First-principles data

a Si vacancy near the interface of HfO2/SiO2 on Si(110), 0.6 Å into the Si from interface 4, the lower (110) face of Si against SiO2, at a site bonded to 1 O + 3 Si
functional: HISS
remark: one site in one model; the defect moves or rebonds away from this site; includes a wider rearrangement of the stack; not converged with the cell's size; the same calculation in HSE06 missed its lab check
transition level above valence band of Si (+2/0): 0.13 eV

interstitial H near the interface of SiO2 on Si(111), 0.8 Å into the amorphous SiO2 from interface 2, bonded to 1 O at charge +1, bonded to 1 Si at charge -1
functional: HISS
remark: one site in one model; the same calculation in HSE06 missed its lab check
transition level above valence band of Si (+1/-1): 0.95 eV